Calculations on SrMg3S4 in P4/mmm with DFT-HSE06 yield a volume of 20 Å³ per atom.